DFT results

formula	space group	system	theory	remark	electron effective mass [mₑ]
Sr2ZnH6	I4/mmm	-	GGA-PBEsol	-	0.41
elpasolite Cs₂NaYBr₆	Fm3̄m, #225	-	rSCAN	-	1.32
C₂₆H₁₇F₂NO₄	P1̄, #2	-	rVV10	doubtful	5.84
Sr2NCl	Fd-3m	-	OFR2	-	0.49
BiSbO₄	I4₁/amd, #141	-	HSE	doubtful	1.11
cubic NaNbO₃	-	at 4 GPa	GGA-PBEsol	doubtful	0.38
α-tetrathiafulvalene (C6H4S4)	P21/c	at 0.5 GPa	rVV10	doubtful	1.42
Be₂Mg₃Se₂Te₃	R3m, #160	-	HSE	-	0.24
C₆H₃Cl₃	C2/c, #15	at 4 GPa	DFT-LDA	-	2.29
delafossite YCuO₂	R3̄m, #166	+3% biaxial strain in the (0001) plane	OFR2	-	0.69
C₁₇H₁₃F₃O₅S	P1̄, #2	at 2 GPa	HISS	doubtful	3.17
ordered SnSe₀.₅Te₀.₅	Cm, #8	on the lattice of Pb2SeTe	HSE	-	0.21
C₂H₉N₁₁O₈	C2/c, #15	at 1.5 GPa	rVV10	doubtful: two programs disagree under rVV10	5.30
HCl	Pnma	at 6 GPa	HSEsol	-	0.56
Ca4Mg2As2BiSb	Cm	-0.5% uniaxial strain along [001]	GGA-PBEsol	-	0.29
RbPaF₆	Cmme, #67	at 5 GPa	r²SCAN+D3(BJ)	doubtful	6.39
AsTe₂	C2/m, #12	-	vdW-DF	-	0.09
BaPbTiSe4	P21/m	-	r²SCAN	-	0.70
ZrSn₂PtS₈	P3m1, #156	+1% uniaxial strain along [1-100]	r²SCAN+rVV10	doubtful	0.66
ordered Ba₀.₇₅Ca₀.₂₅O	Cmmm, #65	-	HSE	-	0.52
PbZn₃S₂Se₂	Cmm2, #35	-	PBEsol+D3(BJ)	doubtful: it relaxed to a cell whose proportions differ from the given one's by over 8%	0.23
MgZn₃Cd₂S₂Se₄	Cm, #8	-	GGA-PBEsol	-	0.12
Cs₂ScAlF₄Cl₄	I4/mmm, #139	-	r²SCAN	doubtful	6.65
CaLa₂PbO₆	R3̄, #148	-	GGA-PBEsol	-	0.64
InGaMgO₄	R3m, #160	-	optB88-vdW	-	0.23
BiInF₆	R3̄, #148	-	sX-LDA	doubtful: it relaxed to a cell whose proportions differ from the given one's by over 8%	0.59
K₂SnBr₆	I4/m, #87	on the lattice of K2GeBr6	r²SCAN	-	0.46
C₂H₈N₄O₃	P2₁/c, #14	at 2 GPa	TASK	doubtful	3.98
alpha-V₂O₅	-	+3% shear strain between [001] and [010]	r²SCAN	-	2.76
Sb₄N₆Se	Pnnm, #58	-	HSE	-	0.32
MgCd₃Se₃Te	Amm2, #38	on the lattice of MgZn3Se3Te	r²SCAN	doubtful: a control may not isolate what it is meant to, or may not be quite as described	0.15
C10H4Cl5NO2S	P-1	-1% uniaxial strain along [001]	r²SCAN+rVV10	-	4.82